Calculated properties

NaHSO4·H2O (Cc, #9) by r²SCAN -> crystallographic density Dx 2.11 g/cc, energy relative to competing phases 12 meV atom⁻¹, crystal binding energy relative to isolated atoms 3.96 eV atom⁻¹; vs observed: density = 2103 kg/m³ (287 K)